Simulation summary

amorphous HfO<sub>2</sub> surface bearing 6.7 OH groups per nm², reaction O-H* + HfCp2Cl2 → O-Hf(C5H5)Cl2* + CpH (HfCp2Cl2 = dichlorobis(cyclopentadienyl)hafnium) at a full inhibitor layer of aniline (bound by aniline + OH* → C6H6N* + H2O; 4.2 per nm²), less one molecule per cell,, lateral cell area: 1.19 nm² by ωB97M-V//r2SCAN+rVV10 (remark: not checked against measurements; one patch of a glass that a learned potential made; other bonds change too) => reaction energy (from the separated reactants to the adsorbed products) -0.22 eV, reaction energy (from the separated reactants to the separated products) 0.05 eV
amorphous In-Ga-Zn oxide (In:Ga:Zn = 2:2:1), O atom (bonded to 2 In, 1 Ga and 1 Zn at 1.92 to 2.28 Å), defect-free, quenched sample 1 by r²SCAN (remark: such values missed their lab check; a learned potential made the glass) => quadrupole coupling C_Q of ¹⁷O 3.68 MHz, field-gradient asymmetry η 0.36
3C-SiC (F-43m) with Sb on 6.25% of the C sites (3.0×10²¹ cm⁻³), periodic array of neutral dopants, at the undoped r2SCAN lattice, no spin-orbit coupling by r²SCAN (remark: not checked against measurements) => band velocity relative to the undoped band's (corrected for the array's band folding, at the Fermi surface) 1.02, spectral weight kept by the unfolded band (at the Fermi surface) 71 %, share of the band on Sb (at the Fermi surface) 9.6 %, share of the band on the replaced atom before doping (at the Fermi surface) 1.5 %
oxygen vacancy in amorphous mixed In–Zn oxide, metal ratio In:Zn = 1:5, 150-atom supercell, sample 6, E<sub>F</sub> at the CBM, referenced to ½O<sub>2</sub> by HISS (remark: a learned potential made the glass; not checked against measurements) => lowest formation energy plus long-range migration barrier (charge +2) 4.22 eV
bare Cu(111), acetone adsorbed, 0.88 nm² cell by transition-state theory on r2SCAN+rVV10 => Arrhenius activation energy of molecular desorption (250 °C) 0.52 eV, log10 of the prefactor of molecular desorption in s⁻¹ (250 °C) 15.7, log10 of the rate constant of molecular desorption in s⁻¹ (150 °C) 9.4, log10 of the rate constant of molecular desorption in s⁻¹ (250 °C) 10.6, log10 of the rate constant of molecular desorption in s⁻¹ (350 °C) 11.4, log10 of the rate constant of molecular desorption in s⁻¹ (450 °C) 12.0
Os (P6<sub>3</sub>/mmc), free-standing (11-20) nanofilm (thickness 1.78 nm), number of atomic layers N = 13 by PBEsol on rescaled r2SCAN geometries (remark: the relaxation wasn't fully converged; functionals differ widely on its moments) => density of states at the Fermi level 0.928 states/(eV atom)
Li-B co-doped wurtzite ZnO with 25% Li and 25% B on the cation sites, fully relaxed, single Zn<sub>24</sub>Li<sub>12</sub>B<sub>12</sub>O<sub>48</sub> SQS, single domain by r2SCAN+rVV10 => clamped-ion piezoelectric constant e33 -0.45 C/m², internal-strain part of the piezoelectric constant e33 1.47 C/m², clamped-ion elastic constant C33 325 GPa
the gas-phase ligand exchange GaF3 + Si2H6 → GaHF2 + SiH3SiH2F by transition-state theory with Eckart tunneling on r2SCAN-D4//ωB97X-D3(BJ) (remark: not checked against measurements; overstated, as the saddle lies below the reactants) => log10 of the rate constant in cm³ molecule⁻¹ s⁻¹ (100 °C, high-pressure limit) -13.8, log10 of the rate constant in cm³ molecule⁻¹ s⁻¹ (200 °C, high-pressure limit) -13.8, log10 of the rate constant in cm³ molecule⁻¹ s⁻¹ (300 °C, high-pressure limit) -13.8, log10 of the rate constant in cm³ molecule⁻¹ s⁻¹ (400 °C, high-pressure limit) -13.7
wurtzite AlN, B incorporated on the Al sublattice neighboring a N self-interstitial, global-minimum configuration found for each charge state by HSE (remark: not checked against measurements) => lowest principal value of the elastic dipole (positive if it expands the crystal) (charge 0) -6.7 eV, middle principal value of the elastic dipole (positive if it expands the crystal) (charge 0) -5.5 eV, highest principal value of the elastic dipole (positive if it expands the crystal) (charge 0) 13.2 eV
gaseous InCl(NiPr2), name: chloro(diisopropylamido)indium by ωB97M-V//ωB97X-D3(BJ) (remark: not checked against measurements) => adiabatic ionization energy 6.63 eV
amorphous InGaZnO<sub>4</sub>, O atom (neighbours Zn at 1.88 Å (which has 4 O), Zn at 1.89 Å (3 O), In at 2.18 Å (6 O); 2.64 Å from the defect) at interstitial H (charge -1; as H on metal; nearest metals Ga at 1.6 Å, Zn at 1.8 Å, Zn at 2.9 Å, Zn at 3.2 Å and Zn at 3.3 Å) by HSE06 on r2SCAN geometries (remark: such values missed their lab check; a learned potential made the glass; the structure isn't a minimum in HSE06; usually not the lowest form at this charge) => quadrupole coupling C_Q of ¹⁷O 4.29 MHz, field-gradient asymmetry η 0.10
Al(EtCp) adsorbed on Al-terminated RuAl(100) by rev-vdW-DF2 (remark: this method missed its lab check on binding energies) => harmonic free energy of adsorption at 10 Pa (200 °C) 0.39 eV, harmonic free energy of adsorption at 10 Pa (300 °C) 0.67 eV, harmonic free energy of adsorption at 10 Pa (400 °C) 0.94 eV
P21/c Hf<sub>0.5</sub>Zr<sub>0.5</sub>O<sub>2</sub> with 6.25% of the cations replaced by Ge, -1% biaxial strain relative to the polar phase's (001) plane, lowest-energy orientation for this phase, one Hf<sub>15</sub>Zr<sub>15</sub>Ge<sub>2</sub>O<sub>64</sub> SQS cell by r2SCAN+rVV10 (remark: not checked against measurements) => shortest edge of the pseudocubic cell 4.968 Å, middle edge of the pseudocubic cell 5.225 Å, longest edge of the pseudocubic cell 5.294 Å
Sc<sub>4</sub>Ir<sub>7</sub>Si<sub>6</sub> (Im-3m), r2SCAN-relaxed structure by r²SCAN => ballistic conductance per area (across the (001) plane) 0.296 ×10¹⁵ S/m², ballistic conductance per area (across the (110) plane) 0.312 ×10¹⁵ S/m², ballistic conductance per area (across the (111) plane) 0.316 ×10¹⁵ S/m²
zinc blende Al0.75Sc0.25N with P on 8.33% of the anion sites, fully relaxed, single Al<sub>36</sub>Sc<sub>12</sub>P<sub>4</sub>N<sub>44</sub> SQS by GGA-PBEsol (remark: not checked against measurements) => lattice constant a 4.575 Å
reaction Mo((CH3)3CN)2(N(CH3)2)* → Mo((CH3)3CN)2* + N(CH3)2* on Si-terminated tetragonal MoSi2(112) by harmonic transition-state theory on RPBE//rev-vdW-DF2 (remark: the barrier may be too low, as DFT didn't follow the whole path) => log10 of the forward rate constant in s⁻¹ (200 °C) 11.3, log10 of the forward rate constant in s⁻¹ (300 °C) 11.7, log10 of the forward rate constant in s⁻¹ (400 °C) 12.0, log10 of the backward rate constant in s⁻¹ (300 °C, per site at unit coverages) 4.0
bixbyite In<sub>2</sub>O<sub>3</sub>, Mg incorporated on the In sublattice, charge 0, spin 1/2, on the In site with 6 O at a mean 2.19 Å, about C2 symmetry, nucleus: In with 6 O at 2.12 to 2.23 Å, 2.23 Å from the atom with the most spin, mean of 2 alike by HSE (remark: a lower, rearranged state exists; the isotropic part lacks core polarization) => principal ¹¹⁵In hyperfine value (smallest in size) -58.1 MHz, principal ¹¹⁵In hyperfine value (middle in size) -58.7 MHz, principal ¹¹⁵In hyperfine value (largest in size) -63.1 MHz
the reaction Cu(dmap)2* → Cu(dmap)* + dmap* on Al-terminated θ-CuAl2(001) precovered with 3.8 CH3 per nm², 1.83 nm² cell, dmap: 1-dimethylamino-2-propoxide by optB88-vdW//rev-vdW-DF2 (remark: the same calculation in rev-vdW-DF2 missed its lab check on clean surfaces' barriers; the saddle has no imaginary mode on a rigid slab; the surface itself rearranges; the layer rearranges into a higher form than its reference, and a lower one may exist; the search may have missed a lower arrangement of the layer; it binds differently on the clean surface) => energy of the transition state less that on the clean surface, both relative to the gas -0.09 eV
cation-codoped polar orthorhombic ZrO<sub>2</sub> containing Y (6.25% of cation sites) and Ta (6.25% of cation sites), zero stress, single Zr<sub>28</sub>Y<sub>2</sub>Ta<sub>2</sub>O<sub>64</sub> SQS cell, homogeneous polarization switching with polar and spacer layers interchanged by GGA-PBEsol (remark: not checked against measurements) => energy of the reversed state relative to the start, with the dopants left in place -1.7 meV per formula unit, spontaneous polarization (half the charge switched along c) 53.9 μC/cm²
VSi<sub>2</sub> (P6<sub>2</sub>22), random vacancies on the V sublattice, 12.2 defects per 100 lattice sites, i.e. 37% of the V sublattice by r2SCAN on PBEsol geometries => rough share of the projected density of states at the Fermi level (on V) 76 %, rough share of the projected density of states at the Fermi level (on Si) 24 %
free pair of neutral krypton and thallium atoms, lowest electronic state obtained, classical binary collision, repulsive part of the potential only, energy in the centre-of-mass frame by scalar-relativistic r2SCAN (remark: not checked against measurements) => momentum-transfer cross section (at 100 eV) 5.49 Å², momentum-transfer cross section (at 300 eV) 3.46 Å², momentum-transfer cross section (at 1000 eV) 1.97 Å², momentum-transfer cross section (at 3000 eV) 1.07 Å²
wurtzite InN, Mg interstitial by DD-RSH-CAM => distance from the Mg atom to its nearest neighbour, N (charge +2) 2.10 Å
AlH<sub>2</sub>I(ads) on Al<sub>3</sub>Ta(110) with Al termination by RPBE//rev-vdW-DF2 (remark: the same calculation in rev-vdW-DF2 missed its lab check) => adsorption energy (negative if bound) -1.72 eV, formation energy (against Al(s), HI(g) and H2(g)) -1.83 eV
2H-WS<sub>2</sub> (P6<sub>3</sub>/mmc), As interstitial by DD-RSH-CAM (remark: a lower state may be missing; this method missed its lab check) => transition level above valence band (+2/+1) 0.33 eV, transition level below conduction band (+2/+1) 1.29 eV, transition level above valence band (+1/-1) 0.48 eV, transition level below conduction band (+1/-1) 1.14 eV